| formula | space group | case | theory | remark | result |
|---|---|---|---|---|---|
| Na$_3$O$_4$Re | #121 | - | MACE-MPA-0 (machine-learned potential) | - | E$_{form}$ -1.7 eV atom⁻¹ |
| HfMoN$_3$Ti | #164 | - | PET-OMAD-S (machine-learned potential) | - | atomic volume 10 Å^3/atom |
| CoLaSi$_2$ | #63 | - | hybrid DFT (HSE06) | - | DOS within ~0.2 eV of E$_F$ 0.291 states/eV per atom; spin polarization around the Fermi energy -33.87 %; largest local magnetic moment (spin contribution) 1.773 μB |
| BiCs$_2$Rb | #225 | - | DFT (r2SCAN) | - | E$_{form}$ -0.4 eV atom⁻¹ |
| O$_6$SeTe | #148 | +1.2% uniaxial strain along [0001] | AM05 | - | calculated electronic band gap 1.1 eV |
| In2AlBAs4 | Amm2 | +1.5% biaxial strain in the (001) plane | DFT (PBEsol) | without LO-TO splitting | ω$_{max}$(Γ) 520 cm⁻¹ |
| CuIn$_2$PSe$_2$ | #119 | - | PET-OMat-S (machine-learned potential) | - | polycrystalline shear modulus in the Voigt-Reuss-Hill approximation 24.35 GPa; VRH Young's modulus 63.69 GPa; elastic stiffness constant C$_{11}$ 95.81 GPa; elastic stiffness constant C$_{12}$ 28.10 GPa; elastic stiffness constant C$_{13}$ 44.09 GPa; elastic stiffness constant C$_{33}$ 73.31 GPa |
| ZnCdHg2SeTe3 | Pmm2 | - | DFT (r2SCAN) | - | largest normal-mode wavenumber at the simulation cell's Brillouin-zone center 174.8 cm⁻¹; formation energy referenced to the Pmm2 phases of Cd$_2$Hg$_2$SeTe$_3$ and Zn$_2$Hg$_2$SeTe$_3$ 8.409 meV per atom |